{"compound": "Mg2HgZnS4", "space_group": "R3m, #160", "method": "PBEsol", "hole mass (harmonic mean over directions) [m_e]": 0.408, "shear modulus (Hill average) [GPa]": 19.42, "Young's modulus (Hill average) [GPa]": 52.74, "elastic constant C11 [GPa]": 92.05, "elastic constant C12 [GPa]": 46.20}